DFT results

| formula | symmetry | functional | remark | enthalpy of mixing ΔH_mix from the P2/m end members GeSi₃O₈ and SnSi₃O₈ [meV atom⁻¹] |
|---|---|---|---|---|
| SnGeSi₆O₁₆ | #12 | LDA | doubtful: it includes the strain energy of another functional's geometry | 5.952 |